Simulation summary

formula, space group, case, theory, mean outward shift of the defect site's first shell of neighbours [Å], largest shift of a host atom [Å]
Mg3ZnO4, Cmmm, "neutral O vacancy (next to 4 Mg and 2 Zn), under -1% of biaxial strain in the (001) plane ({110} on the underlying cubic axes), 32-atom cell", PBEsol, -0.049, 0.283
ZrWS3Se, P3m1, "neutral antisite S on the Se sublattice (S_{Se}), 24-atom cell", rev-vdW-DF2, -0.079, 0.226
MgCd2ZnS4, P3m1, "neutral S vacancy (next to 1 Cd and 3 Mg), 32-atom cell", PBEsol, -0.240, 0.792
ordered MgS0.25Se0.5Te0.25, Cm, "neutral missing S atom (V_{S}), 32-atom cell", r2SCAN, -0.176, 0.323
ordered In0.125Ga0.875Se, P1, "neutral missing Ga atom (V_{Ga}) (site 2 of 7), 32-atom cell", PBE+D3(BJ), -0.563, 1.115
HfNb3N4, P-6m2, "neutral missing Hf atom (V_{Hf}), 32-atom cell", PBEsol, 0.043, 0.054
Ga2AlN3, P3m1, "neutral Ga vacancy (site 3 of 4), 36-atom cell", PBE, 0.231, 0.232
ordered NbWSe2.5Te1.5, P3m1, "neutral missing Nb atom (V_{Nb}) (next to 6 Se), 36-atom cell", rev-vdW-DF2, -0.016, 0.068
Zr2In3Al3, P-4m2, "neutral In-on-Al antisite (next to 4 Al, 4 In and 4 Zr), 32-atom cell", PBE, 0.055, 0.070
InGaAlAs3, Pm, "neutral As vacancy (site 2 of 6), 24-atom cell", PBEsol, -0.172, 0.871
Ge3Si3N8, Pm, "neutral Ge vacancy (site 2 of 3), 28-atom cell", PBEsol, 0.066, 0.146
V4C3N, Pm-3m, "neutral missing N atom (Va_{N}), 32-atom cell", PBEsol, 0.151, 0.151
CdO, Fm-3m, "neutral Cd vacancy, 32-atom cell", PBEsol, 0.172, 0.172
ordered CuIn0.5Al0.5O2, P-3m1, "neutral missing O atom (V_{O}) (next to 3 Al and 1 Cu), 32-atom cell", PBE, -0.097, 0.460
L11 PtPd, -, "neutral antisite Pd on the Pt sublattice (Pd_{Pt}), 32-atom cell", PBEsol, 0.001, 0.003
delafossite copper scandium oxide, R-3m, "neutral missing Cu atom (V_{Cu}), 28-atom cell", PBE, 0.059, 0.094
ordered InP0.5As0.5, P-4m2, "neutral antisite P on the As sublattice (P_{As}), 32-atom cell", PBEsol, -0.064, 0.064
ordered Mo0.75W0.25S1.25Se0.75, P3m1, "neutral antisite S on the Se sublattice (S_{Se}) (site 2 of 3), 36-atom cell", PBE+D3(BJ), -0.031, 0.032
ZrMoN2, P3m1, "neutral Mo vacancy, under -0.5% of biaxial strain in the (0001) plane (on the ordered crystal's own axes), 36-atom cell", PBEsol, 0.127, 0.147
ordered HfSn0.25Ge0.25Si0.5O4, P-4m2, "neutral antisite Si on the Hf sublattice (Si_{Hf}) (site 3 of 3), 24-atom cell", PBEsol, -0.032, 0.262
ordered MoSe0.25Te1.75, P3m1, "neutral antisite Mo on the Te sublattice (Mo_{Te}) (site 5 of 7), 36-atom cell", rev-vdW-DF2, -0.183, 0.183
Zn2GeO4 (zinc germanate), I-42d, "neutral missing Zn atom (V_{Zn}), 28-atom cell", PBEsol, 0.072, 0.108
ordered Ta0.5Nb0.5C, P-6m2, "neutral antisite Ta on the Nb sublattice (Ta_{Nb}), 32-atom cell", PBEsol, -0.010, 0.012
ordered Hf0.5Ti0.5Si2, Amm2, "neutral missing Si atom (V_{Si}) (next to 2 Hf, 6 Si and 2 Ti), under -2.4% of biaxial strain in the (010) plane (on the ordered crystal's own axes), 30-atom cell", PBE, -0.025, 0.082